Computed values

Compound; Space group; Case; Theory; Remark; Result
manganese boride MnB; I41/amd, No. 141; -; r2SCAN; -; compression modulus 250 GPa
NbAs(101) (I41md) on top of GaSe(0001) (P-6m2); -; -; r2SCAN+rVV10; this method failed a lab check: work of separation; ideal work of separation 0.410 J/m2
Sr2BeSi2O7; C2/c, No. 15; (22-1) surface plane; r2SCAN; -; E_surf 1.08 J/m2
Sb in contact with GaAs(110); -; -; r2SCAN; -; energy per unit interface area 0.599 J/m2
RbI(110) (Fm-3m) on top of TiO2(101) (I41/amd); -; -; r2SCAN+rVV10; -; "ideal work of separation 0.405 J/m2; shortest distance across the interface 2.85 angstrom; interfacial dipole energy -0.521 eV"
In0.5625Al0.125Ga0.3125As/In0.4375Al0.5625As0.9375Sb0.0625 on InP(001); -; -; HSE06 with spin–orbit coupling; -; "conduction band discontinuity ΔEc (positive if higher in In0.4375Al0.5625As0.9375Sb0.0625) 0.482 eV; valence band discontinuity ΔEv (positive if higher in In0.5625Al0.125Ga0.3125As) 0.121 eV; computed Eg(In0.5625Al0.125Ga0.3125As) 0.771 eV; computed Eg(In0.4375Al0.5625As0.9375Sb0.0625) 1.37 eV"
NaTaO3/AgTaO3 heterojunction grown on CaTiO3(001); -; -; a dielectric-dependent hybrid with spin–orbit coupling; -; "valence band discontinuity ΔEv (positive if higher in NaTaO3) -1.24 eV; computed Eg(NaTaO3) 4.49 eV; computed Eg(AgTaO3) 2.93 eV"
Ti5Si4(001) (P41212) on top of Rb2O(100) (Fm-3m); -; -; r2SCAN+rVV10; this method failed a lab check: work of separation; ideal work of separation 1.81 J/m2